Computed values

compound & case & method & remark & result \\
\hline
H3PO4-induced Si-Cl cleavage in Si(SiH3)3-Cl (halogen-etched Si cluster model, aqueous) & 3 additional explicit water molecules, 1 M etchant, associative mechanism & PBE0-D3(BJ)/SMD//B3LYP-D4 & this method missed its lab check; the change with temperature is unreliable; rough, as its top isn't a saddle & log10 of the Eyring rate per bond in s⁻¹ (80 °C, 1 mol/L of etchant) 0.5; log10 of the Eyring rate per bond in s⁻¹ (160 °C, 1 mol/L of etchant) 0.9 \\
sulfur as an impurity at the asymmetrical 52.2° (3 -4 0)//(2 -11 10) boundary (Σ = 75) in b.c.c. tungsten & lowest-energy decoration found, 2.66 solute atoms per nm² & PBEsol & not checked against measurements & segregation energy from its most stable site in bulk W (negative if bound) (mean per solute atom) -3.20 eV \\
reaction Al(Me-amd)(CH3)* → Al(Me-amd)* + CH3* on Ru(10-15) & Me-amd: N,N'-dimethylacetamidinate & harmonic transition-state theory on r2SCAN+rVV10//rev-vdW-DF2 & the same calculation in rev-vdW-DF2 missed its lab check on barriers & log10 of the forward rate constant in s⁻¹ (200 °C) 12.6; log10 of the forward rate constant in s⁻¹ (300 °C) 12.6; log10 of the forward rate constant in s⁻¹ (400 °C) 12.5; log10 of the backward rate constant in s⁻¹ (300 °C, per site at unit coverages) 8.4 \\
Ir (single atom) / free-standing pristine 1L 1T-HfS2 & - & RPBE on r2SCAN+rVV10 geometries & the same calculation in r2SCAN+rVV10 missed its lab check & binding energy (at its deepest site, against the free atom, positive if bound) 4.13 eV \\
bare TiN(100) & RuO4 adsorbed on a full inhibitor layer of 3-hexyne (bound by hexyne → C6H9* + ½ H2; 2.8 per nm²), 1.78 nm² cell & r2SCAN+rVV10 & not checked against measurements; its electronic state is in doubt & molecular adsorption energy (negative if bound) -4.76 eV \\
c-Si & defect pair of a substitutional gold atom and a substitutional nitrogen atom, charge +1, spin 1/2, about C1 symmetry, nucleus: Si with 3 Si at 2.32 to 2.37 Å and 1 Au at 2.42 Å, 4.07 Å from the atom with the most spin & HSE06 & the isotropic part lacks core polarization & principal ²⁹Si hyperfine value (smallest in size) -30.3 MHz; principal ²⁹Si hyperfine value (middle in size) -32.2 MHz; principal ²⁹Si hyperfine value (largest in size) -97.0 MHz \\
Zr adatom on Al-terminated D023 Al3Zr(110) & most stable termination, unreconstructed & PBEsol & the same calculation in r2SCAN missed its lab check on pure metals' adatoms; its lowest form is Zr on Al's site plus Al adatom; a lower path may exist & migration barrier (across [-110]) 1.44 eV; activation energy of diffusion, formation plus migration (across [-110], stoichiometric crystal at 300 °C) 2.99 eV; migration barrier counted from the lowest metastable state on its path (across [-110]) 1.22 eV \\
the gas-phase dissociative electron attachment e⁻ + HfO(OH)2 → HfO(OH)⁻ + OH & - & CCSD(T)//ωB97X-D3(BJ) & not checked against measurements & thermochemical threshold energy at 0 K 3.43 eV \\